At the DFT (PBEsol) level, Al2InNP2 (No. 8) (remark: without LO-TO splitting) shows a top zone-centre optical mode of 631 cm⁻¹.
At the PET-OMAD-S (machine-learned potential) level, NbHf2CN2 (No. 139) shows an elastic constant C44 of 142.1 GPa, a νH of 0.222, an aggregate compressional wave velocity VP of 6.492 km s⁻¹, a transverse acoustic velocity vT in polycrystalline form of 3.880 km s⁻¹ and a ΘD (elastic) of 569.3 K.
At the DFT (PBEsol) level, Ti6Ga2C (P-62m) shows a density of states within about 0.2 eV of the Fermi energy of 0.747 states/eV per atom, a Hill shear modulus of 99.19 GPa, an E_Hill of 244.1 GPa, an elastic constant C11 of 270.3 GPa, an elastic constant C12 of 75.29 GPa and an elastic constant C13 of 103.5 GPa.
At the DFT (PBEsol) level, ZnThN2 (Pmmn) shows a formation energy per atom of -0.96 eV per atom.
According to HSE06 hybrid DFT, Ir2ZrHfCa (No. 119) has a mean atomic volume of 22.2 Å3/atom.
According to RPA@r2SCAN, Ru3Ir (No. 221) has a formation energy per atom of 0.00 eV per atom.
At the MACE-MPA-0 (machine-learned potential) level, AgLiPd2Ti2 (No. 38) shows a formation energy per atom of -0.31 eV per atom.
According to r2SCAN meta-GGA, Ag2In (Cmcm) (+1.5% biaxial strain in the (001) plane, other dimensions held) has a density of states within about 0.2 eV of the Fermi energy of 0.264 states/eV per atom, an elastic strain energy of 4.435 meV atom⁻¹ and a mean biaxial stress (tension positive) of 2.378 GPa.